{"compound": "formation of CH3* and OH* from CH3OH* on molybdenum (321) precovered with CH2CHCH2 at an areal density of 2.7 × 10¹⁴ cm⁻²", "system": "simulation cell of 1.11 nm² in the surface plane", "method": "optB88-vdW//rev-vdW-DF2", "remark": "not checked against measurements", "ΔE_rxn (species adsorbed separately) [eV]": -1.94}
{"compound": "zircon-type HfSiO4", "system": "Al on the Si site complexed with P on the Si site, charge 0, atom: P with 4 O at 1.54 to 1.55 Å, part of the defect", "method": "r2SCAN ΔSCF", "remark": "such values missed their lab check, which had only other elements", "P 2p BE shift referenced to the phosphorus-on-silicon defect with charge +1 [eV]": -0.30, "P 2p BE shift due to initial-state effects, relative to the P-on-Si defect at q = +1 [eV]": -0.30, "final-state component of the P 2p CLS (vs. P_Si with q = +1) [eV]": 0.00}
{"compound": "substitutionally Cl-doped MgZnO2 (Pmc21), Cl_O on 1.56% of the O sites, 6.6×10²⁰ cm⁻³", "system": "ordered alloy, periodic array of neutral dopants, site beside 2 Mg and 2 Zn, at the undoped r2SCAN lattice, site symmetry m", "method": "r2SCAN meta-GGA", "remark": "the same calculation in HSE06 missed its lab check; another form is close in energy, and other methods may prefer it", "optical effective mass change with SOC relative to the value without SOC (undoped host, rigid bands, equal electron count) [%]": 0.0}
{"compound": "the reaction Al(dmap)(CH3)* → Al(CH3)* + dmap* on Al/Cu-terminated θ-CuAl2(101)", "system": "dmap: 1-dimethylamino-2-propoxide", "method": "rev-vdW-DF2", "Al-N bond length in the transition state (breaking bond) [Å]": 3.20, "magnitude of the imaginary vibrational wavenumber at the saddle point, slab kept rigid [cm⁻¹]": 92, "net atomic Bader charges summed over the adsorbate in the transition state [e]": -0.17, "ZPE correction to the forward barrier [eV]": -0.06}
{"compound": "clean MgO(100) surface", "system": "surface O atom (bonded to 5 Mg, and to Si of the adsorbate; 0.2 Å above the adsorbate-free surface's top heavy atom) beside intact adsorbed Si(OEt)4, adsorbed at a surface density of 0.71 × 10¹⁴ per cm²", "method": "r2SCAN+rVV10", "min. O-Mg bond distance [Å]": 2.22, "maximum O–Mg bond length [Å]": 2.35, "distance from surface O to the bonded Si atom of the adsorbate [Å]": 1.67}
{"compound": "cassiterite (SnO2)", "system": "N on the O site complexed with Zn on the Sn site, charge -2, spin 1/2, about C2v symmetry, nucleus: O with 3 Sn at 2.03 to 2.08 Å, 3.23 Å from the atom with the most spin, mean of 2 alike", "method": "DD-PBE0 on HSE06 geometries", "¹⁷O hyperfine coupling (Axx + Ayy + Azz)/3 [MHz]": 2.65, "¹⁷O dipolar hyperfine coupling T (A∥ = a_iso + 2T) [MHz]": 0.29, "¹⁷O NQCC [MHz]": 6.32, "spin-up minus spin-down electron count in the atom's Voronoi cell [electrons]": -0.003}
{"compound": "chlorine substituting for oxygen in amorphous indium gallium zinc oxide (In:Ga:Zn = 1:4:1)", "system": "on a threefold-coordinated O site with Ga neighbors at 1.83, 1.92 and 2.15 Å in the pristine host", "method": "HSE06 hybrid DFT", "remark": "a learned potential made the glass; not checked against measurements; one site in one model", "Fermi level, counted upwards from the conduction band minimum, at which the ion takes two electrons and parts into a neutral O vacancy and a distant ion (charge +1) [eV]": 0.44}
{"compound": "α-cristobalite SiO2(101) slab bearing 4.9 single silanols (≡Si-OH) per square nanometer of surface", "system": "band of the bend of OH bonded to Si (mixed with the Si-O stretch of OH bonded to Si; motion of the slab's own bonds; 2 modes per cell) at the reacting site before the step O-H* + SiMe3Cl → O-SiMe2Cl* + CH4, lateral cell size 1.6 nm²", "method": "rev-vdW-DF2", "remark": "not checked against measurements", "IR band intensity per simulation cell (electric field along the surface normal) [km/mol]": 22}